DFT (PBEsol) predicts that the (010) facet of orthorhombic TaNb$_{2}$C$_{3}$ in Immm (6.7 Å film) (remark: doubtful) has a density of states within about 0.2 eV of the Fermi level of 0.384 states/eV per atom. RPBE predicts that cubic W$_{3}$Au in Fm$\bar{3}$m (remark: doubtful: the cell and its end members may not have kept one structure) has an energy of mixing from Au and W in the Im-3m structure of 566.7 meV/atom. DFT (PBEsol) predicts that Ge substituting for Sb (site 3 of 4) in trigonal Al$_{3}$AsSb$_{2}$ in P3m1 (1 in 12) has a substitution energy of 0.56 eV. r2SCAN meta-GGA predicts that a neutral N interstitial defect in trigonal SrGe$_{2}$ in P$\bar{3}$m1 (27-atom cell) has a calculated gap between filled and empty levels of 0.000 eV. PBE+D3(BJ) predicts that a neutral As vacancy (next to 1 Al and 3 In) in In3GaAlAs5 in Cm (30-atom cell, from the pure elements) (remark: doubtful: it includes the strain energy of another functional's geometry) has a defect formation energy of 2.20 eV. DFT (PBEsol) gives a neutral Cu interstitial defect in cubic PbCl$_{2}$ in Fm$\bar{3}$m (24-atom cell) a calculated gap between filled and empty levels of 0.221 eV. MACE-MPA-0 (machine-learned potential) gives neutral antisite In on the Ga sublattice in hexagonal ordered In$_{0.75}$Ga$_{0.25}$N in P6$_{3}$mc (32-atom cell, from the pure elements) a defect formation energy of 1.26 eV. DFT-LDA predicts that trigonal CrPCl in P3m1 has a largest spin moment on one atom of 2.153 μB. DFT (PBE) predicts that InSbY3Al3N8 in No. 6 (remark: doubtful: the cell and its end members may not have kept one structure) has an energy of mixing from In2Y3Al3N8 and Sb2Y3Al3N8 in the Pm structure of -5.173 meV/atom. MACE-MPA-0+D3(BJ) (machine-learned potential) gives Be2Mg2ZnO5 in Imm2 an energy of formation of -2.52 eV/atom. DFT (PBEsol) predicts that the (110) facet of tetragonal ordered Mg$_{0.5}$Zn$_{0.5}$O in P4/mmm (10.6 Å film) has a mean distance to the nearest neighbour of 2.111 Å, a distance between the film's outermost nuclei of 8.607 Å and a shortest distance between two atoms of 2.094 Å. DFT (PBEsol) gives the (11$\bar{2}$0) facet of rhombohedral ordered FeNiAs$_{0.5}$P$_{0.5}$ in R$\bar{3}$m (7.4 Å film) a surface energy of 1.51 J/m2. DFT (PBEsol) gives the (110) facet of monoclinic CoNiSe$_{4}$ in P2/m (11.6 Å film) a surface energy of 0.51 J/m2. Measurements on C (Fd-3m) find a bulk modulus of 440 GPa (diamond). DFT (PBEsol) gives C in Fd-3m a bulk modulus of 452 GPa. DFT (PBE) gives the (100) facet of orthorhombic CoCuGe$_{2}$ in Pmn2$_{1}$ (3.5 Å film) a work function of 4.68 eV. MACE-MPA-0 (machine-learned potential) gives O substituting for N (site 1 of 2) in monoclinic YSc$_{2}$N$_{3}$ in C2/m (1 in 15) a substitution energy of -3.51 eV. DFT (PBEsol) gives the (100) facet of orthorhombic KLaHf$_{2}$O$_{6}$ in Imm2 (8.8 Å film) (remark: doubtful: it includes the strain energy of another functional's geometry) a surface energy of 1.38 J/m2. revPBE+D3(BJ) predicts that O substituting for F (4-fold site) in orthorhombic ordered Mg$_{0.5}$Cd$_{0.5}$F$_{2}$ in Cmmm (under +1.5% of biaxial strain in the (010) plane ({110} on the underlying tetragonal axes), 6.25% O) has a net spin moment of the cell of 1 μB and a largest spin moment on one atom of 0.907 μB. revPBE gives a 2D sheet of ordered HfTe$_{0.25}$S$_{1.75}$ (remark: doubtful: it includes the strain energy of another functional's geometry) an energy of mixing from HfS2 and HfTe2 as such sheets of 3.899 meV/atom. Measurements on bulk LiF (Fm-3m) find a band gap of 14.0 eV. DFT (PBE) predicts that the (001) facet of cubic LiF in Fm$\bar{3}$m (17.6 Å film) has a calculated smallest direct gap of 6.984 eV. HSE06@PBE predicts that the (010) facet of orthorhombic GaBO$_{2}$S in Ima2 (18.0 Å film) has an electron affinity of 4.72 eV. vdW-DF predicts that orthorhombic NaLi$_{2}$Ag$_{2}$F$_{5}$ in Imm2 (remark: doubtful: the cell and its end members may not have kept one structure) has an energy of mixing from Na3Ag2F5 and Li3Ag2F5 in the Immm structure of 20.24 meV/atom. When Sb2Se3 (Pnma) is measured, the smallest direct gap is 1.22 eV. DFT-LDA gives Sb2Se3 in Pnma a calculated smallest direct gap of 0.768 eV. PBE+D3(BJ) gives a 2D sheet of trigonal MgCd$_{2}$Cl$_{6}$ in P$\bar{3}$1m (2 layers) (remark: doubtful) a hole mass (harmonic mean over directions) of 1.390 m_e. DFT (PBE) predicts that P substituting for Se (site 1 of 4) in SiSSe in P1 (12.5% P) has a net spin moment of the cell of 1 μB and a largest spin moment on one atom of 0.755 μB. SevenNet-0 (machine-learned potential) predicts that Sn substituting for Ge in trigonal ordered Ge$_{0.125}$Si$_{0.875}$ in P3m1 (1 in 4) has a substitution energy of 0.52 eV. PBE+D3(BJ) gives the (11-20) surface of GeSi5C2 in R3m (6.5 Å film) a work function of 4.57 eV. DFT (PBEsol) predicts that the (11$\bar{2}$0) facet of rhombohedral ordered SnSi$_{1.5}$Ge$_{1.5}$C in R3m (7.5 Å film) has a surface energy of 0.64 J/m2. PET-OMAD-S (machine-learned potential) gives tetragonal Li$_{4}$BaN$_{2}$ in I4$_{1}$/amd a shear modulus (Hill average) of 23.05 GPa, a Young's modulus (Hill average) of 60.16 GPa, an elastic constant C11 of 112.7 GPa, an elastic constant C12 of 1.11 GPa, an elastic constant C13 of 32.73 GPa and an elastic constant C33 of 108.4 GPa. MACE-MPA-0 (machine-learned potential) gives a neutral Ge vacancy (site 1 of 2) in SnGe3O8 in Cmmm (24-atom cell, from the pure elements) a defect formation energy of 10.70 eV. DFT (PBE) gives Au substituting for Pd in monoclinic PdNiSi$_{2}$ in P2$_{1}$/m (1 in 8) a substitution energy of 1.34 eV. PET-MAD-S 1.6 (machine-learned potential) gives orthorhombic K$_{2}$AuSb in Cmcm a volume of 34.0 Å³/atom.